Simulation summary

Hf<sub>5</sub>C<sub>4</sub>O (space group C2/m) was studied in DFT (r2SCAN), where its theoretical band-gap energy equals 0.00 eV. Within Boltzmann equation in PET-MAD, on a structure that the potential relaxed and DFT didn't, cadmium tin diphosphide (space group I-42d) (temperature: 300) is found to have a relative coherence contribution to the lattice thermal conductivity at 300 K (BTE, machine-learned potential) of 1.00 %, a relative contribution of four-phonon processes to the scattering of heat-carrying modes at 300 K, from the Boltzmann transport equation with a machine-learned potential of 17.0 %, a phonon mean-free-path at a normalised accumulated thermal conductivity of 0.5 at 300 K (Peierls–Boltzmann equation, ML interatomic potential) of 371.4 nm, an a-axis lattice thermal conductivity at 300 K (BTE, machine-learned potential) of 17.53 W/m·K, a lattice thermal conductivity along the b axis at 300 K from the Boltzmann transport equation with a machine-learning potential of 17.53 W/m·K and a c-axis phonon thermal conductivity κ<sub>ph</sub> at T = 300 K (Boltzmann transport equation, MLFF) of 17.79 W/m·K. In experiments on it, the thermal conductivity is 14 W/(m K) (chalcopyrite, 300 K).